Computed values

According to r2SCAN meta-GGA, rhombohedral GaF3 has a formation energy of -2.90 eV/atom. Experimentally, it has a formation enthalpy of -1163 kJ/mol (298 K). At the rev-vdW-DF2 level, ice VIII (H2O) shows a formation energy of -1.01 eV/atom. Experimentally, H2O (ice, P63/mmc) has a formation enthalpy of -292.05 kJ/mol (298 K). At the r2SCAN+rVV10 level, BaMgH2F2 (Cmc21, #36) shows a formation energy of -2.27 eV/atom. At the r2SCAN meta-GGA level, PdInO2 (R-3m, #166) shows a formation energy of -1.15 eV/atom. At the r2SCAN meta-GGA level, Ti2W5Co (P4/mmm, #123) shows a formation energy of -0.12 eV/atom. According to r2SCAN meta-GGA, layered hexagonal MgMoN2 has a formation energy of -1.08 eV/atom. At the r2SCAN+rVV10 level, ZrTiSe4 (P2/c, #13) shows a formation energy of -1.42 eV/atom. At the r2SCAN meta-GGA level, TlScS2 (P63/mmc, #194) shows a formation energy of -1.59 eV/atom. According to r2SCAN meta-GGA, UMoB4 (P6/mmm, #191) has a formation energy of -0.55 eV/atom. According to DFT (PBEsol), LaAgAl2 (R-3m, #166) has a formation energy of -0.44 eV/atom. At the r2SCAN meta-GGA level, YMgHg2 (Fm-3m, #225) shows a formation energy of -0.52 eV/atom. At the r2SCAN+rVV10 level, perovskite KMgH3 shows a formation energy of -0.38 eV/atom. At the r2SCAN+rVV10 level, Na2CdSn (P4/nmm, #129) shows a formation energy of -0.20 eV/atom. At the r2SCAN meta-GGA level, OsP2 (P21/m, #11) (NM calculation) shows a formation energy of -0.37 eV/atom. In experiments on OsP2 (Pnnm), the formation enthalpy is -31.5 kcal/mol (298 K). According to r2SCAN meta-GGA, Sc2UO5F2 (Cmmm) has a formation energy of -3.70 eV/atom. At the r2SCAN+rVV10 level, CuI (P-3m1, #164) shows a formation energy of -0.18 eV/atom. In the lab, CuI (F-43m) shows a formation enthalpy of -67.8 kJ/mol (298.15 K). According to r2SCAN+rVV10, CaLuTe2 (R-3m, #166) has a formation energy of -1.59 eV/atom. At the r2SCAN meta-GGA level, Na2AuBi (Cmcm, #63) shows a formation energy of -0.45 eV/atom. At the vdW-DF-cx level, TmPtOS2Cl (P-3m1) shows a formation energy of -1.86 eV/atom. At the r2SCAN+rVV10 level, ScAlN2 (P3m1, #156) shows a formation energy of -1.70 eV/atom. At the r2SCAN meta-GGA level, MoAlSi (P3212) shows a formation energy of -0.41 eV/atom. According to r2SCAN meta-GGA, K2Ta4O11 (R-3c, #167) has a formation energy of -3.02 eV/atom. According to HSE06 hybrid DFT, TlCuZrSe3 (Cmcm, #63) has a formation energy of -1.03 eV/atom. According to r2SCAN meta-GGA, YZr2TaO8 (I-42m, #121) has a formation energy of -3.61 eV/atom.